Simulation summary

HSE06 (partly with r²SCAN force constants) + T-matrix run on 3C-SiC (F-43m), substitutional O on the C site, net charge +2 e (remark: not checked against measurements; the defect's scattering is probably a little low; a charged defect's resonance can depend on the cell's size) finished: lowest resonant phonon-scattering frequency (sharp or broad, from the scattering phase shifts) = 6.3 THz
HSE06 (partly with r²SCAN force constants) + T-matrix run on zinc-blende InP (F-43m), interstitial Li, charge +1 (remark: not checked against measurements; the defect's scattering is probably a little low; a charged defect's resonance can depend on the cell's size) finished: lowest resonant phonon-scattering frequency (sharp or broad, from the scattering phase shifts) = 3.0 THz
HSE06 (partly with r²SCAN force constants) + T-matrix run on alpha-Ga2O3, substitutional Mo on the Ga site, net charge +3 e (remark: not checked against measurements; the defect's scattering is probably a little low; a charged defect's resonance can depend on the cell's size; the change in the bonds probably reaches beyond the atoms calculated) finished: lowest resonant phonon-scattering frequency (sharp or broad, from the scattering phase shifts) = 3.1 THz
HSE06 (partly with r²SCAN force constants) + T-matrix run on ZnInGaO4 (R3m), substitutional Gd on the Ga site, ordered model, charge q = 0 (remark: not checked against measurements; the real, disordered material conducts heat much less well) finished: lowest resonant phonon-scattering frequency (sharp or broad, from the scattering phase shifts) = 2.4 THz
r²SCAN + T-matrix run on diamond-cubic Ge (Fd-3m), substitutional Ca, -2 charge state, Ca relaxes to an interstitial-like position next to the vacated site (remark: not checked against measurements) finished: lowest resonant phonon-scattering frequency (sharp or broad, from the scattering phase shifts) = 1.5 THz